Simulation summary

Calculations on C on O's site next to Ge on Si's site in α-quartz SiO2 (space group P3221) (charge 0, spin 1, about C1 symmetry, nucleus: O with 1 Si at 1.61 Å and 1 Ge at 1.74 Å, 2.96 Å from the atom with the most spin) with hybrid DFT (HSE06) yield a principal component of A(¹⁷O) with the smallest absolute value of -5.13 MHz, a principal component of A(¹⁷O) with the second-largest magnitude of -5.76 MHz, a principal component of A(¹⁷O) with the largest absolute value of -13.3 MHz and a core spin-polarisation contribution to A$_{iso}$(¹⁷O) of 2.06 MHz.

Calculations on Ru$_\text{i}$ in monoclinic hafnium oxide (space group P2$_1$/c) (charge +3, spin 1/2, about Ci symmetry, nucleus: O with 4 Hf at 2.15 to 2.71 Å and 1 Ru at 2.18 Å, 2.18 Å from the atom with the most spin, mean of 2 alike) with hybrid DFT (HSE06) yield a principal component of A(¹⁷O) with the smallest absolute value of 0.42 MHz, a principal component of A(¹⁷O) with the second-largest magnitude of 3.39 MHz, a principal component of A(¹⁷O) with the largest absolute value of -3.56 MHz and a core spin-polarisation contribution to A$_{iso}$(¹⁷O) of -0.46 MHz.